DFT results

r2SCAN predicts that orthorhombic Na<sub>2</sub>MgCl<sub>4</sub> [Pbam, no. 55] has a V/N of 22.2 Å3/atom.